VAl5 (space group R-3c), -1% biaxial strain in the (0001) plane by PBE → strain perpendicular to the (0001) plane 0.460 %
rhombohedral GeBiSbTe4 (space group No. 160), biaxially strained by -2% in the (0001) plane by PBEsol → strain perpendicular to the (0001) plane 2.387 %
MgZnO2 (space group P3m1), +3% biaxial strain in the (0001) plane by PBEsol → strain perpendicular to the (0001) plane -4.415 %
Hf2TiS3Se3 (space group P3m1), +2.4% biaxial strain in the (0001) plane by PBE+D3(BJ) → strain perpendicular to the (0001) plane -1.048 %